amorphous Al2O3 with 7.2 OH per nm², N atom (bonded to H, N and C; donating an H bond to O) of intact adsorbed benzotriazole, coverage 0.90 per nm² by r²SCAN+rVV10 (remark: one small patch, and a learned potential made the glass; the surface is metastable, as it has a lower form) => d(N–H) 1.08 Å, N-N bond distance 1.32 Å, d(N–C) 1.36 Å, d(H···O) of the donated H-bond 1.54 Å, height above the topmost non-hydrogen atom of the adsorbate-free surface 0.5 Å
amorphous Si3N4 surface with 4.3 NH2 and 4.3 NH groups per nm², surface N atom (bonded to H and Si, and to C of the adsorbate; 0.4 Å below the adsorbate-free surface's top heavy atom) beside reacted CO (inserted into a surface Si-N bond), surface concentration Γ = 0.86 nm⁻² by r²SCAN+rVV10 (remark: one small patch, and a learned potential made the glass; the surface is metastable, as it has a lower form; other products may be lower) => d(N–H) 1.01 Å, d(N–Si) 1.77 Å, N–C(ads) bond length 1.37 Å
low-cristobalite SiO2 (101) facet terminated by single silanols at 4.9/nm², N atom (in C9H22N3, which has no bond to the surface; bonded to H and 2 C) of reacted N,N'-diisopropyl-N'',N''-dimethylguanidine (turned into C9H22N3 (with H from the slab, with no bond to the surface)), surface concentration Γ = 0.61 nm⁻² by r²SCAN+rVV10 (remark: other products may be lower) => d(N–H) 1.01 Å, N-C bond length (min) 1.35 Å, longest N–C bond length 1.47 Å, height above the topmost non-hydrogen atom of the adsorbate-free surface 2.1 Å